Simulation summary

| crystal | space group | functional | remark | mixing energy relative to NiMn and PdMn in the Pm-3m structure [meV atom⁻¹] |
|---|---|---|---|---|
| tetragonal NiPdMn2 | I4/mmm | PET-OMat-S (machine-learned potential) | not the ground state; doubtful: the cell and its end members may not have kept one structure | 50.59 |